Simulation summary

At the RPBE//rev-vdW-DF2 level, CH3CH2OH(ads) → CH2CH2OH(ads) + H(ads) on Rh(111) at a CH2CHCH2 precoverage of 3.0 nm⁻² (1.01 nm² cell) (remark: any barrier to entering the layer is left out) shows an apparent activation energy relative to the gas-phase reactant of 1.79 eV.